Simulation summary

r²SCAN run on rhombohedral SSc2Te(01-15) surface (R3m), outermost layer Sc2S, subsurface Te finished: work function = 2.81 eV
r²SCAN run on Cu2HgGeTe2S2 (Fmm2), (001) surface, ending in half a plane of Cu over 2 S finished: work function = 5.31 eV